Calculated properties

crystal  space group  case  theory  remark  result
zincblende aluminium arsenide  #216  Al-site vanadium, neutral defect with 2 unpaired electrons, concentration 1 × 10²⁰ cm⁻³  PBEsol (partly with r2SCAN force constants) + T-matrix and Boltzmann transport  the same calculation in r2SCAN missed its lab check; leaves out scattering by the defect's spin or reorientation  lattice thermal conductivity (LTC) at T = 200 K 65.0 W/m-K; lattice thermal conductivity (LTC) at T = 400 K 34.1 W/m-K; lattice thermal conductivity (LTC) at T = 600 K 22.5 W/m-K
InGaZnO4  P2/m  Si on Ga's site next to interstitial O, Ga and Zn ordered in rows, charge +1, C1 but nearly Cs symmetry, atom: the defect's Si, with 5 O as neighbours  r2SCAN  -  ωE (stiffest axis, all other atoms clamped) 600 1/cm; single-atom vibrational frequency along the axis of intermediate stiffness with all other atoms frozen 598 1/cm; lowest vibrational wavenumber from the single-atom partial Hessian (all other atoms frozen) 514 1/cm